With PET-OMat-S (machine-learned potential), we obtain for Sc2TiPtN (P4/mmm) a volume of 15.7 Å³ per atom.
With PBEsol+DMFT, we obtain for NiAg2In (I4/mmm) (at the lattice parameters of AuAg2In) a largest lasting moment of a d shell in the paramagnet of 0.331 μB, a largest instantaneous moment of a d shell of 0.988 μB and a mass enhancement of the quasiparticles of 1.811.
Calculations on Al2BAs3 (Imm2) with HSE06 hybrid DFT yield a calculated band gap of 1.44 eV.
Calculations on AcHgO6I (P312) (under biaxial strain of +3% in the (10-10) plane) with r2SCAN meta-GGA yield a lattice constant c of 5.276 Å, a density of 7.454 g/cm³, a mean distance to the nearest neighbour of 2.011 Å, a shortest distance from Ac to its first shell of neighbours of 2.515 Å, a longest distance from Ac to its first shell of neighbours of 2.616 Å and a strain normal to the (10-10) plane of -3.333 %.
With HSE06+BSE, we obtain for MgIn2Cl4 (C2/m) a binding energy of the lowest direct exciton of 0.740 eV, an energy of the lowest bright exciton of 2.654 eV and a refractive index at 589 nm with excitons of 2.521.
Calculations on Ta2GaC MAX phase (P63/mmc) with MACE-MPA-0 (machine-learned potential) yield a volume of 14.4 Å³ per atom.
With HISS, we obtain for HfNbSi (Ima2) a density of states within about 0.2 eV of the Fermi level of 0.447 states/eV per atom.
With GGA-PBEsol, we obtain for YRhNiB2C (I-4m2) a density of states within about 0.2 eV of the Fermi level of 0.209 states/eV per atom, a shear modulus (Hill average) of 82.94 GPa, a Young's modulus (Hill average) of 220.4 GPa, an elastic constant C11 of 318.2 GPa, an elastic constant C12 of 161.9 GPa and an elastic constant C13 of 155.8 GPa.
Calculations on LiHg2TlSe2O2 (C2) with DFT-LDA (remark: doubtful: it includes the strain energy of another functional's geometry) yield an energy of formation of -0.64 eV per atom.
With GGA-PBEsol, we obtain for AlBN2 (R3m) (under 3 GPa) (remark: doubtful) a lattice thermal conductivity along the c axis at 300 K of 45.76 W/(m K).
Calculations on ordered NbAs0.125P0.875 (Cmm2) with r2SCAN meta-GGA yield an energy of formation of -1.07 eV per atom.
Calculations on ordered TaSi1.5Ge0.5C2 (I-4m2) (ε_biax = -4.5% in the (110) plane, all other strains zero) with DFT-LDA yield a density of states within about 0.2 eV of the Fermi level of 0.518 states/eV per atom.
With PET-OMat-S (machine-learned potential), we obtain for Sc4Ti4SiGe3 (I4mm) a bulk modulus of 95 GPa.
With vdW-DF-cx, we obtain for In2GeTe (I-42d) an energy of formation of -0.11 eV per atom.
With r2SCAN meta-GGA, we obtain for Ti2AlC MAX phase (P63/mmc) a resistivity at 300 K of 11.1 μΩ cm. When it is measured, the resistivity is 36 μΩ cm (211 MAX phase, 300 K).
With GGA-PBEsol, we obtain for TiCo3Al2 (P4/mmm) a volume of 11.8 Å³ per atom.
Calculations on Ba2InO3Br (P4/nmm) (ε_biax = +2% in the (001) plane, all other strains zero) with evGW@r2SCAN yield a calculated band gap of 3.48 eV.
With PET-OMat-S (machine-learned potential), we obtain for KMg2Cd2Bi3 (R-3m) a volume of 33.6 Å³ per atom.
With rev-vdW-DF2, we obtain for MnHfF6 (R-3) a largest spin moment on one atom of 4.570 μB.
Calculations on Rb2LaBiS4 (P2/m) with SG4 yield a hole mass (harmonic mean over directions) of 0.693 m_e.
With r2SCAN meta-GGA, we obtain for PtRh (R-3m) a lattice constant a of 2.742 Å, a lattice constant c of 13.38 Å, a density of 17.05 g/cm³, a mean distance to the nearest neighbour of 2.734 Å and a mean distance from Pt to its 12 nearest neighbours of 2.738 Å.
With r2SCAN meta-GGA, we obtain for Mo3Nb (Cmcm) an electron-phonon coupling constant λ of 0.278 and an electrons' mean free path at 300 K of 17.49 nm.
Calculations on Ca3SeC3 (P-6m2) (-2.25% uniaxial strain along [0001], other dimensions held) with HSE06 hybrid DFT yield a lowest optical phonon at the zone centre (negative if imaginary) of 89.12 cm⁻¹.
With GGA-PBEsol, we obtain for MgCdInBi (Pmmm) (uniaxially strained by -0.8% along [001]) a lowest optical phonon at the zone centre (negative if imaginary) of 12.16 cm⁻¹.
Calculations on Ca2Zn3O5 (R-3m) with HSE06 hybrid DFT yield a calculated band gap of 3.82 eV.
With HSE06 hybrid DFT, we obtain for NiAs-type SnCu (P63/mmc) (+1.2% biaxial strain in the (10-10) plane) a lowest optical phonon at the zone centre (negative if imaginary) of 97.13 cm⁻¹.
Calculations on CsCl-type RhGa with HSE06 hybrid DFT (remark: without LO-TO splitting) yield a top optical phonon of 189 cm⁻¹.
Calculations on MnCoNi4 (Pmmm) with MS-PBEl yield a net moment of 1.33 μB per atom.
With HSE06 hybrid DFT, we obtain for NaScW2O8 (I-4) an energy of formation of -2.45 eV per atom.
With SCAN+rVV10, we obtain for Ti2Si3C5 (R3m) (remark: doubtful: it includes the strain energy of another functional's geometry) an energy of formation of -0.27 eV per atom.
With GW (G₀W₀@HSE06), we obtain for MgO (P6_3/m) a calculated band gap of 6.16 eV. In the lab, MgO (cubic, Fm-3m) shows a band gap of 7.5 eV.
With GGA-PBEsol, we obtain for TaZrV2N4 (Pmm2) a density of states within about 0.2 eV of the Fermi level of 0.527 states/eV per atom, a shear modulus (Hill average) of 199.3 GPa, a Young's modulus (Hill average) of 492.7 GPa, a Poisson's ratio (Hill average) of 0.236, a longitudinal speed of sound in a polycrystal of 8.014 km/s and a transverse speed of sound in a polycrystal of 4.712 km/s.